Task: estimate the B3LYP-D4/C-PCM with 12 explicit outer waters result for the [Zn(C$_{2}$H$_{3}$N)(H$_{2}$O)$_{5}$]2+ cation in aqueous media (octahedral, singlet, ligand bound by 1 N; ligand, in any protonation state: acetonitrile).
Answer: mean bond length from Zn to the ligand's N 2.144 Å, mean bond length from Zn to water 2.143 Å, number of hydrogen bonds donated to the outer waters 10 and number of hydrogen bonds accepted from the outer waters 4

Q: What does r2SCAN give for H/CoSi$_{2}$(110) (fluorite structure, 1 adatom/cell) (surface area per cell: 120 Å²) (remark: not checked against measurements; the bare face reconstructs in this cell)?
A: The fraction of reflected electrons that keep their in-plane wavevector is 0.78 and the fraction of electrons reflected into another band is 0.36.